Calculated properties

crystal, space group, case, theory, net spin moment [μB per atom]
GdPt2GeSi, "P4/nmm, no. 129", -, PBE+U, 1.5
Fe4Pd, "I4/mmm, no. 139", -, GGA-PBEsol, 2.2
LuTeVO6, P-31c, -, r²SCAN, 0.0
Ba2FeWO6, "Fm-3m, no. 225", -1% (001) biaxial strain, GGA-PBEsol, 0.4